Simulation summary

According to GGA-PBE, LiNiP (P4/nmm) has a calculated Eg of 0.00 eV.
At the GGA-PBE level, the (100) surface of orthorhombic SrSnO3 (Pnma) (8.7 Å film) shows a CBM depth below vacuum of 4.61 eV.
At the r²SCAN level, the (100) surface of TiNbO4 (Cmmm) (film thickness 6.7 Å) (remark: doubtful: it includes the strain energy of another functional's geometry) shows a γ_surf of 0.72 J/m2.
According to GGA-PBEsol, the (100) surface of Si3GeSn2 (Imm2) (6.1-Å-thick slab passivated with hydrogen) has a calculated Eg of 0.78 eV.
At the GGA-PBE level, the (10-10) surface of AlInO3 (P63/mmc) (film thickness 5.7 Å) shows a valence band maximum below the vacuum level of 5.99 eV.
According to DFT-LDA, a two-dimensional crystal of 3R-MoS2 (N = 2 layers) has a calculated Eg of 1.15 eV.
According to MACE-MPA-0 (machine-learned potential), Ta2Nb2SiN2 (F222) has a volume of 13.9 Å3/atom.
According to GGA-PBE, a sheet of Ta2PdS6 has a formation energy from the elements of -0.90 eV/atom.
Experiment gives MoTe2 (P63/mmc) an ionisation energy of 4.9 eV ((0001) face, photoemission). According to HSE06@PBE, a sheet of 2H-MoTe2 (P63/mmc) (2 layers) has a valence band maximum below the vacuum level of 4.92 eV.
At the PBEsol+D3(BJ) level, the (010) surface of SnSi2N4 (P21/m) (7.6 Å film) shows a CBM depth below vacuum of 5.39 eV.
According to WC, a neutral Sb vacancy (VSb) (next to 3 Al and 1 In) in In4Al2P3Sb3 (P3m1) (36 atoms/cell) (remark: doubtful: the moment doesn't fit the electron count, so bands are partly filled on this k-mesh) has a calculated gap between the highest occupied and lowest unoccupied levels of 0.000 eV.
According to HSE06@PBE, the (11-20) surface of SrMg2Bi2 (P-3m1) (film thickness 7.3 Å) has a calculated Eg (direct) of 0.980 eV.
According to MACE-MPA-0+D3(BJ) (machine-learned potential), the (11-20) surface of Mg2CdZnO4 (P3m1) (6.6 Å film) has a γ_surf of 1.27 J/m2.
According to PBE+D3(BJ), a two-dimensional crystal of HfZrSe4 (C2/m) (N = 2 layers) has a cleaving energy of 0.46 J/m2.
At the GGA-PBE level, the (11-20) surface of ScNb (P-6m2) (film thickness 9.2 Å) shows a mean density of states in a window of roughly ±0.2 eV centred on EF of 1.350 states/eV per atom.
At the MACE-MPA-0+D3(BJ) (machine-learned potential) level, a Sb substitutional on Se (SbSe) in HfSn2S5Se (P3m1) (1-in-4 replacement) shows a substitutional energy of 1.37 eV.